{"compound": "ferroelectric orthorhombic ZrO2", "method": "an optimally tuned hybrid (PBE-based)", "tuned share of exact exchange at short range [%]": 24.1, "spread of the Wannier function that it's tuned on [Å²]": 1.11}
{"compound": "tetragonal Cu2BeGeTe4", "space_group": "#82", "method": "an optimally tuned hybrid (PBE-based)", "tuned share of exact exchange at short range [%]": 29.6, "spread of the Wannier function that it's tuned on [Å²]": 3.12}
{"compound": "chalcopyrite CuBSe2", "method": "an optimally tuned hybrid (PBE-based)", "tuned share of exact exchange at short range [%]": 26.1, "spread of the Wannier function that it's tuned on [Å²]": 3.94}
{"compound": "K2LiAlAs2", "space_group": "Ibam", "method": "an optimally tuned hybrid (PBE-based)", "tuned share of exact exchange at short range [%]": 31.0, "spread of the Wannier function that it's tuned on [Å²]": 3.30}
{"compound": "monoclinic Rb3CuO2", "space_group": "#14", "method": "an optimally tuned hybrid (PBE-based)", "tuned share of exact exchange at short range [%]": 26.1, "spread of the Wannier function that it's tuned on [Å²]": 2.88}
{"compound": "tetragonal CuGa3P2Se2", "space_group": "#115", "method": "an optimally tuned hybrid (PBE-based)", "tuned share of exact exchange at short range [%]": 26.9, "spread of the Wannier function that it's tuned on [Å²]": 0.67}
{"compound": "BaYCuS3", "space_group": "Cmcm", "method": "an optimally tuned hybrid (PBE-based)", "tuned share of exact exchange at short range [%]": 31.6, "spread of the Wannier function that it's tuned on [Å²]": 2.44}
{"compound": "tetragonal Ag2CdSiTe4", "space_group": "#82", "method": "an optimally tuned hybrid (PBE-based)", "tuned share of exact exchange at short range [%]": 32.1, "spread of the Wannier function that it's tuned on [Å²]": 3.33}
{"compound": "monoclinic Ga3AlN4", "space_group": "#6", "method": "an optimally tuned hybrid (PBE-based)", "tuned share of exact exchange at short range [%]": 26.4, "spread of the Wannier function that it's tuned on [Å²]": 1.34}
{"compound": "LuInO3", "space_group": "R-3", "method": "an optimally tuned hybrid (PBE-based)", "tuned share of exact exchange at short range [%]": 25.4, "spread of the Wannier function that it's tuned on [Å²]": 1.13}
{"compound": "Ca2Zr3O8", "space_group": "C2/m", "method": "an optimally tuned hybrid (PBE-based)", "tuned share of exact exchange at short range [%]": 26.2, "spread of the Wannier function that it's tuned on [Å²]": 1.12}
{"compound": "BaTi4O9", "space_group": "Pmmn", "method": "an optimally tuned hybrid (PBE-based)", "tuned share of exact exchange at short range [%]": 22.7, "spread of the Wannier function that it's tuned on [Å²]": 1.18}
{"compound": "orthorhombic SrSnO3", "space_group": "#62", "method": "an optimally tuned hybrid (PBE-based)", "tuned share of exact exchange at short range [%]": 25.1, "spread of the Wannier function that it's tuned on [Å²]": 1.14}
{"compound": "AgHgTeF", "space_group": "Pmma", "method": "an optimally tuned hybrid (PBE-based)", "tuned share of exact exchange at short range [%]": 30.6, "spread of the Wannier function that it's tuned on [Å²]": 3.27}
{"compound": "monoclinic Pb(OH)Cl", "space_group": "#12", "method": "an optimally tuned hybrid (PBE-based)", "tuned share of exact exchange at short range [%]": 37.3, "spread of the Wannier function that it's tuned on [Å²]": 2.01}
{"compound": "monoclinic RbCuPdSe5", "space_group": "#11", "method": "an optimally tuned hybrid (PBE-based)", "tuned share of exact exchange at short range [%]": 26.1, "spread of the Wannier function that it's tuned on [Å²]": 2.97}